Calculated properties

* Sr3RhTi2O9 (space group P-3m1, No. 164): DFT-r2SCAN magnetic moment at the Rh site 0.49 μB
* LaCoB (space group P4/nmm, No. 129): r²SCAN+rVV10 magnetic moment at the La site 0.08 μB